SevenNet-l3i5+D3(BJ) (machine-learned potential) run on HfGeSi2O8 [C2] (remark: without LO-TO splitting) finished: top optical phonon = 1048 cm⁻¹
optB88-vdW run on SnSiO4 [I-4] finished: energy of formation = -2.01 eV per atom
r2SCAN meta-GGA run on rhombohedral Zn₂HfGeO₆ [R3], under 4 GPa finished: volume = 10.3 Å³ per atom
DFT (PBEsol) run on cubic LiZnP [F4̄3m], uniaxial ε_[001] = +1%, ε_⊥ = 0 finished: static permittivity = 15.3 [experiment: unstrained LiZnP (zincblende, F-43m): static permittivity = 9.6]
DFT-LDA run on orthorhombic InGa₂As₃ [Imm2] finished: lattice constant a = 4.063 Å, lattice constant b = 12.19 Å, lattice constant c = 5.757 Å, density = 5.579 g/cm³, mean distance to the nearest neighbour = 2.455 Å
DFT (PBE) run on cubic ordered BaZr₀.₅Ti₀.₅O₃ [Fm3̄m] (remark: doubtful: it includes the strain energy of another functional's geometry) finished: energy of formation = -3.17 eV per atom
DFT (PBEsol) run on trigonal TiHf₂CN₂ [P3̄m1] finished: density of states within about 0.2 eV of the Fermi level = 0.331 states/eV per atom, Drude plasma energy (mean over directions) = 5.829 eV, Drude plasma energy (in the basal plane) = 5.960 eV, Drude plasma energy (along c) = 5.558 eV, resistivity times mean free path, ρλ (mean over directions) = 9.690 10⁻¹⁶ Ω m², resistivity times mean free path, ρλ (in the basal plane) = 8.950 10⁻¹⁶ Ω m²
MEAM (force field) run on alpha-Ti, biaxially strained by +2.4% in the (0001) plane finished: lowest optical phonon at the zone centre (negative if imaginary) = 177.1 cm⁻¹